DFT results

Q: What does HSE06 hybrid DFT give for K on Ga's site in wurtzite GaN (P63mc) (charge +1, spin 3/2, about Cs symmetry, nucleus: Ga with 4 N at 1.93 to 1.95 Å, 1.95 Å from the atom with the most spin) (remark: a state with opposed spins is lower; the ground state is unsure; the isotropic part lacks core polarization)?
A: The A_iso(⁶⁹Ga) is -29.7 MHz and the ⁶⁹Ga anisotropic hyperfine parameter b (A∥ = a + 2b) is -0.36 MHz.